[PBEsol] alpha-Si₃N₄, neutral N self-interstitial (Nᵢ), 28-atom cell: largest shift of a host atom = 0.986 Å